With rev-vdW-DF2, we obtain for TaWMo2S8 [Cm] a ΔEf of -1.05 eV atom⁻¹.
With PET-OMat-S (machine-learned potential), we obtain for Nb8Fe [I4/mmm] a ΔEf of 0.00 eV atom⁻¹.